DFT results

Rh4LaCaGe4 (P4/mmm) by r²SCAN => real dielectric function ε1(633 nm) 0.24, ε″(633 nm) 15
BiSn5 (P6/mmm) by r²SCAN => real dielectric function ε1(633 nm) -27, ε″(633 nm) 20